Calculated properties

Tl6WO12 (R-3, No. 148) by HSE → computed band-gap energy 1.37 eV
KCaBi (Pnma, No. 62) by an optimally tuned hybrid with spin-orbit coupling → computed band-gap energy 1.44 eV